Simulation summary

Sr₂AgCu₃P₄ (P4̄m2), neutral copper vacancy (5-fold site), 30-atom cell, from the pure elements
functional: rVV10
remark: doubtful: it includes the strain energy of another functional's geometry
ΔEf: 0.96 eV

Au₅Ag (P4/mmm), magnesium atom occupying a silver lattice site, 1 in 4
functional: r2SCAN+rVV10
electronic density of states near the Fermi level (within about 0.4 eV): 0.277 states/eV per atom

WRh3 (P63/mmc)
functional: HSE06 hybrid DFT
electronic density of states near the Fermi level (within about 0.4 eV): 0.544 states/eV per atom

Pd₃Sb₂(010) surface (Ibam), 10.9 Å film
functional: DFT-LDA
WF: 4.65 eV

Ga3PAs2 (C2), (100) surface, 5.9 Å film
functional: r2SCAN meta-GGA
ionisation energy: 5.33 eV

Pb₃SeTe₂(001) surface (P4/nmm), 18.8 Å film
functional: HSE06 hybrid DFT
remark: doubtful
surface energy σ: 0.17 J m⁻²

BaIr₄In₆ (I4̄2m)
functional: r2SCAN meta-GGA
mean atomic volume: 22.5 Å^3/atom

WMo₃SSe₇ (Pm), neutral molybdenum vacancy (site 2 of 3), 24-atom cell
functional: r2SCAN+rVV10
calculated gap between the highest occupied and lowest unoccupied levels: 0.169 eV

YCu₄P₂ (P4₂/mnm)
functional: PET-OMat-S (machine-learned potential)
elastic modulus C44: 58.41 GPa
νH: 0.292
longitudinal wave speed cL in a polycrystal: 5.458 km/s
vt (polycrystal): 2.958 km/s
elastic Debye temperature θD: 405.7 K

EuHfS3 (Pnma), (100) surface, 14.1 Å film
functional: r2SCAN meta-GGA
surface energy σ: 0.71 J m⁻²

sodium(111) surface (Im3̄m), 9.6 Å film
functional: DFT (PBEsol)
remark: doubtful: the k-mesh, or the interpolation on it, may be too coarse
WF: 2.53 eV
experiment: Na (Im-3m): work function = 2.75 eV (very pure sample)

NaZnSeH (R3̄m), gold atom occupying a zinc lattice site, 1 in 8
functional: r2SCAN meta-GGA
remark: doubtful
⟨dNN⟩ at the dopant site: 1.601 Å

MnCo (Pmma)
functional: DFT (PBEsol)
lattice constant a: 3.882 Å
cell parameter along the b axis: 2.412 Å
c lattice constant: 4.268 Å
theoretical density: 9.460 g/cm3
average distance from each atom to its closest neighbor: 2.391 Å
average bond length from Co to its 12 closest atoms: 2.419 Å

ZrSHCl (R3m)
functional: rev-vdW-DF2
orientationally averaged effective hole mass (harmonic average): 0.873 m0

Y₂Ni₂Sn(010) surface (Immm), 11.1 Å film
functional: HSE12
WF: 3.62 eV

W₃Rh₅ (Amm2), rhenium atom occupying a tungsten lattice site (site 1 of 3), 1 in 12
functional: HSE06 hybrid DFT
electronic density of states near the Fermi level (within about 0.4 eV): 0.551 states/eV per atom